Computed values

La₄C₂Br₅ (Immm) by r²SCAN+rVV10 -> plasma frequency 1.76 eV, root mean square (RMS) electron velocity on the Fermi surface 4.13 ×10⁵ m/s, bulk resistivity × electron mean free path 70.7 ×10⁻¹⁶ Ω m², ω_p,min 0.26 eV, highest plasma frequency ω_p in any direction 2.91 eV, resistivity–mean free path product along the best axis 26.4 ×10⁻¹⁶ Ω m²
PtTi₃Te₆ (R-3) by r2SCAN -> plasma frequency 2.31 eV, root mean square (RMS) electron velocity on the Fermi surface 3.23 ×10⁵ m/s, bulk resistivity × electron mean free path 32.0 ×10⁻¹⁶ Ω m², ω_p,min 2.18 eV, highest plasma frequency ω_p in any direction 2.37 eV, resistivity–mean free path product along the best axis 29.9 ×10⁻¹⁶ Ω m²
Sc₅AsS₅ (C2/m) by r2SCAN -> plasma frequency 3.64 eV, root mean square (RMS) electron velocity on the Fermi surface 5.67 ×10⁵ m/s, bulk resistivity × electron mean free path 21.9 ×10⁻¹⁶ Ω m², ω_p,min 3.16 eV, highest plasma frequency ω_p in any direction 3.95 eV, resistivity–mean free path product along the best axis 19.0 ×10⁻¹⁶ Ω m²
CaZrFe₄Si₄ (P4/mmm) by r2SCAN -> plasma frequency 3.10 eV, root mean square (RMS) electron velocity on the Fermi surface 3.47 ×10⁵ m/s, bulk resistivity × electron mean free path 20.5 ×10⁻¹⁶ Ω m², ω_p,min 2.79 eV, highest plasma frequency ω_p in any direction 3.25 eV, resistivity–mean free path product along the best axis 18.7 ×10⁻¹⁶ Ω m²
Sr3Mg7Ag4 (C2/m) by r2SCAN -> plasma frequency 4.30 eV, root mean square (RMS) electron velocity on the Fermi surface 5.74 ×10⁵ m/s, bulk resistivity × electron mean free path 17.0 ×10⁻¹⁶ Ω m², ω_p,min 3.32 eV, highest plasma frequency ω_p in any direction 5.22 eV, resistivity–mean free path product along the best axis 12.3 ×10⁻¹⁶ Ω m²
Ni₁₂ZnSn₃ (P4/mmm) by r2SCAN -> plasma frequency 2.66 eV, root mean square (RMS) electron velocity on the Fermi surface 2.21 ×10⁵ m/s, bulk resistivity × electron mean free path 19.2 ×10⁻¹⁶ Ω m², ω_p,min 2.30 eV, highest plasma frequency ω_p in any direction 2.82 eV, resistivity–mean free path product along the best axis 17.1 ×10⁻¹⁶ Ω m²
V2Ru3In (P4/mmm) by r2SCAN -> plasma frequency 3.28 eV, root mean square (RMS) electron velocity on the Fermi surface 2.82 ×10⁵ m/s, bulk resistivity × electron mean free path 14.9 ×10⁻¹⁶ Ω m², ω_p,min 1.49 eV, highest plasma frequency ω_p in any direction 3.87 eV, resistivity–mean free path product along the best axis 11.1 ×10⁻¹⁶ Ω m²
Sc₂Zr₄Ga₃C₃ (C2/c) by r2SCAN -> plasma frequency 2.74 eV, root mean square (RMS) electron velocity on the Fermi surface 3.90 ×10⁵ m/s, bulk resistivity × electron mean free path 26.0 ×10⁻¹⁶ Ω m², ω_p,min 1.55 eV, highest plasma frequency ω_p in any direction 3.26 eV, resistivity–mean free path product along the best axis 18.7 ×10⁻¹⁶ Ω m²